[DFT-HSE06] F occupying the oxygen site in a-InGaZnO₄ cooled from the melt at 3 K/ps, at EF = E_CBM, against ½F₂ and ½O₂ (remark: a learned potential made the glass; not checked against measurements; some sites trap no further electrons): standard deviation of the formation energy over sites, charge state +1 = 0.41 eV